DFT results

RbKLiP in P-3m1; r²SCAN+rVV10; net magnetization 0.0 μ_B/atom
KHF2 in #58; r²SCAN+rVV10; net magnetization 0.0 μ_B/atom